orthorhombic Ni5PtSi3 (space group Amm2, No. 38) by PBEsol (remark: doubtful: the cell and its end members may not have kept one structure) -> mixing energy relative to Pt2Si and Ni2Si in the P-62m structure 25.64 meV atom⁻¹